Computed values

AlB2PAs2 (Imm2, orthorhombic) (+2% uniaxial strain along [010]) was studied in DFT-HSE06, where its calculated E_gap equals 1.42 eV. Within DFT-PBEsol, Mg3Ir2ZnSi2 (P3m1) is found to have an E_form of -0.56 eV/atom. ZrW2O8 (P-3m1) was studied in DFT (LDA), where its directionally averaged hole effective mass (harmonic mean) equals 4.594 m_e. Within DFT-r2SCAN, intermetallic Zr4Ti2AgIn (Pm, monoclinic) is found to have a cell volume per atom of 20.4 Å3/atom.